DFT results

Hf3Au2CuAl3 (P31m), neutral Al-on-Hf antisite, 27-atom cell, from the pure elements
functional: r²SCAN+SOC
remark: doubtful: it includes the strain energy of another functional's geometry
formation energy: 1.06 eV

Ni$_{5}$GeS$_{2}$ (I4/mmm, #139), neutral Ge-on-S antisite (GeS), 32-atom cell, from the pure elements
functional: hybrid DFT (HSE06)
remark: doubtful: it includes the strain energy of another functional's geometry
formation energy: 1.16 eV

ScPtZn (Cmcm, #63), neutral Pt-on-Sc antisite (PtSc), 36-atom cell, from the pure elements
functional: DFT-PBEsol
formation energy: 1.99 eV

CoPdAu$_{2}$Sn$_{4}$ (C2/m, #12), (010) facet, 10.3 Å film
functional: TASK
E$_{vac}$ − E$_{F}$: 4.24 eV

ilmenite MgTiO$_{3}$, Si substitutional on Mg (SiMg), 1 in 8
functional: hybrid DFT (HSE06)
calculated largest gap near E$_{F}$: 3.836 eV
calculated energy of the lowest unoccupied state relative to the highest occupied state: 0.211 eV
net spin magnetization integrated over the cell: 2 μ_B
maximum atom-resolved spin moment: 0.373 μ_B
lab value: undoped MgTiO3 (geikielite, R-3): band gap 3.7 eV

Ru$_{9}$Zn$_{7}$Sb$_{8}$ (Fm-3m, #225), As substitutional on Sb (AsSb) (4-fold site), 1 in 8
functional: PBEsol+DMFT
maximum long-time d-shell magnetic moment in the paramagnetic phase: 0.121 μ_B
max. d-shell μ$_{inst}$: 1.420 μ_B

CuI$_{3}$ (P-1, #2), neutral Cu monovacancy (VCu), 32-atom cell
functional: DFT (r2SCAN)
DOS within ~0.4 eV of E$_{F}$: 0.559 states/eV per atom

Sn3Ge5Si4 (Pm)
functional: SG4
DOS within ~0.4 eV of E$_{F}$: 0.101 states/eV per atom

α-FeSO$_{4}$
functional: PBEsol+DMFT
maximum long-time d-shell magnetic moment in the paramagnetic phase: 3.867 μ_B
max. d-shell μ$_{inst}$: 3.885 μ_B

MoPt6Pd (P4/mmm)
functional: DFT-PBEsol
average volume per atom: 14.9 Å³ per atom

ScMg$_{2}$Cu$_{2}$ (P-1, #2)
functional: DFT (r2SCAN)
remark: doubtful: a reported test of magnetic order or of stability may not show what is said of it
modulus of rigidity (Hill average): 27.31 GPa
Young's modulus E in the Hill approximation: 72.24 GPa

Ruddlesden–Popper Sr$_{3}$Ti$_{2}$O$_{7}$, Hf substitutional on Sr (HfSr) (9-fold site), 16.7% Hf
functional: DD-r²SCANH
remark: doubtful: the moment doesn't fit the electron count, so bands are partly filled on this k-mesh
calculated largest gap near E$_{F}$: 3.307 eV
calculated energy of the lowest unoccupied state relative to the highest occupied state: 0.000 eV
net spin magnetization integrated over the cell: 1.5 μ_B
maximum atom-resolved spin moment: 0.710 μ_B
lab value: undoped Sr3Ti2O7 (layered perovskite, I4/mmm): band gap 3.2 eV

Mg$_{3}$Rh$_{2}$PdIn$_{3}$ (P-62m, #189), neutral In monovacancy (VIn), 27-atom cell
functional: DFT (r2SCAN)
DOS within ~0.4 eV of E$_{F}$: 0.438 states/eV per atom

MgSc$_{2}$Mn (P4/mmm, #123)
functional: DFT-PBEsol
bulk modulus K: 66 GPa

Mg$_{3}$ScZn$_{8}$ (P3m1, #156), neutral Mg monovacancy (VMg) (next to 4 Mg and 12 Zn), 36-atom cell
functional: DFT-PBEsol
DOS within ~0.4 eV of E$_{F}$: 0.373 states/eV per atom

Mn$_{2}$MoWPt$_{2}$Ni$_{2}$ (Fmmm, #69)
functional: DFT-PBEsol
remark: doubtful
density: 14.44 g/cm3
mean distance to the closest neighbouring atom: 2.571 Å
lattice parameter a: 7.107 Å
cell length b: 7.434 Å
lattice constant c: 7.809 Å
average nearest-neighbor distance around Mo (CN = 12): 2.635 Å